According to RPBE, Al diffusion along the Σ11 [1-10] symmetric tilt boundary with a (113) boundary plane in fcc Rh (remark: the same calculation in r2SCAN missed its lab check) has an energy of the substitutional Al above the most stable state of Al there of 0.00 eV, an energy of the pair of substitutional Al and a vacancy on Rh sites above the most stable state of Al there of 1.37 eV and an energy of the Al interstitial or interstitialcy above the most stable state of Al there of 2.32 eV.